DFT results

the RPA on the bulk modulus (on r2SCAN's orbitals) gives ZrTi2N3 (zirconium titanium nitride) in Immm a bulk modulus in the random-phase approximation of 267 GPa. the RPA on the bulk modulus (on r2SCAN's orbitals) predicts that Hf2GaSb3 (hafnium gallium antimonide) in P-4m2 has a bulk modulus in the random-phase approximation of 105 GPa. the RPA on the bulk modulus (on r2SCAN's orbitals) gives ordered RhCd0.5Zn0.5 in Fm-3m a bulk modulus in the random-phase approximation of 164 GPa. the RPA on the bulk modulus (on r2SCAN's orbitals) predicts that intermetallic ScPtZn2 in Fm-3m has a bulk modulus in the random-phase approximation of 143 GPa.